vacuum-separated HfO₂ (001) slab containing 6 cation planes and constructed from the non-centrosymmetric orthorhombic structure (space group Pca2_1), polar along c, 1 O removed from each face per 26 Å² cell and 2 Cl added per O removed, polarity labels refer to the as-cut slab by r²SCAN+rVV10 (remark: not checked against measurements; the film left that phase as it relaxed, and what it became depends on the search) → excess energy per surface area (mean of both faces, relative to the crystal and free HCl and H2O at 0 K) 1.330 J/m², energy relative to the bulk monoclinic (P21/c) phase and free HCl and H2O at 0 K 407.2 meV per cation, vacuum level at the polarization's positive face minus that at its negative face -0.11 eV